DFT results

Sn₂GeC (space group P-4m2, no. 115), (001)-plane biaxial strain: -2%; DFT (r2SCAN); strain normal to the (001) plane 1.764 %
NbZrCN (space group P4mm, no. 99), (001)-plane biaxial strain: -3%; DFT (PBE); strain normal to the (001) plane 1.444 %
Al₂CuRh (space group P4/mmm, no. 123), (001)-plane biaxial strain: -2%; DFT (PBEsol); strain normal to the (001) plane 2.806 %
Ag₃Na₃O₂I₂ (space group P-4m2, no. 115), (001)-plane biaxial strain: +2%; DFT (PBEsol); strain normal to the (001) plane -1.836 %
defect chalcopyrite zinc gallium selenide (space group I-4, no. 82), (001)-plane biaxial strain: -2%; DFT (PBEsol); strain normal to the (001) plane 1.924 %
anatase hafnia, (001)-plane biaxial strain: -2%; DFT (PBE); strain normal to the (001) plane 2.612 %
InHF₂ (space group P4/mmm, no. 123), (001)-plane biaxial strain: +1.5%; DFT (PBE); strain normal to the (001) plane -0.305 %
Ti₂TaBa₃O₉ (space group P4/mmm, no. 123), (001)-plane biaxial strain: +2%; DFT (r2SCAN); strain normal to the (001) plane -1.356 %
Ga₂S₂Te (space group I4₁md, no. 109), (001)-plane biaxial strain: +2.4%; DFT (PBEsol); strain normal to the (001) plane -1.227 %
NaMgSb (space group P4/nmm), -2.4% biaxial strain in the (001) plane; DFT (PBE); strain normal to the (001) plane 1.396 %
FeCuCa₂O₄ (space group P4/mmm, no. 123), (001)-plane biaxial strain: +2.4%; DFT (PBEsol); strain normal to the (001) plane -1.016 %
Cu₃YBa₂O₈ (space group P4/mmm, no. 123), (001)-plane biaxial strain: -2%; DFT (r2SCAN); strain normal to the (001) plane 1.517 %
ZrNbO₄ (space group P-4m2, no. 115), (001)-plane biaxial strain: +2.4%; DFT (PBEsol); strain normal to the (001) plane -1.109 %
In₂CuLiTe₄ (space group I-4, no. 82), (001)-plane biaxial strain: +2%; DFT (PBEsol); strain normal to the (001) plane -2.365 %
ordered Hf₀.₂₅Zr₀.₅Ti₀.₂₅O₂ (space group P-42m, no. 111), (001)-plane biaxial strain: -0.75%; DFT (PBE); strain normal to the (001) plane 0.606 %
Al₂Co₂Ti (space group I4/mmm, no. 139), (001)-plane biaxial strain: +2%; DFT (PBE); strain normal to the (001) plane -3.022 %
MnFePd3Ni3 (space group P-4m2), -1% biaxial strain in the (001) plane; DFT (PBEsol); strain normal to the (001) plane 1.136 %
WCrO6 (space group P4/mmm), -2% biaxial strain in the (001) plane; DFT (r2SCAN); strain normal to the (001) plane 0.442 %
paramelaconite (Cu₄O₃), (001)-plane biaxial strain: -3%; DFT (PBE); strain normal to the (001) plane 3.114 %
TiWO₄ (space group P-42₁m, no. 113), (001)-plane biaxial strain: +3%; DFT (PBEsol); strain normal to the (001) plane -2.700 %
Mn₂SmSi₂ (space group I4/mmm, no. 139), (001)-plane biaxial strain: -2%; DFT (PBEsol); strain normal to the (001) plane 1.893 %
Ni₇Co₂Fe₃ (space group P-4m2, no. 115), (001)-plane biaxial strain: -1.2%; DFT (PBEsol); strain normal to the (001) plane 1.422 %
BiPbPd (space group I4mm, no. 107), (001)-plane biaxial strain: +1.5%; PBE+D3(BJ); strain normal to the (001) plane -1.458 %
C11b Pd₂Hf, (001)-plane biaxial strain: +1.6%; DFT (PBE); strain normal to the (001) plane -1.454 %